[r2SCAN+rVV10] IrSeI (Pmmn): magnetic moment = 0.00 μB/atom
[DFT-PBEsol] scheelite-type calcium molybdate (I4_1/a): magnetic moment = 0.00 μB/atom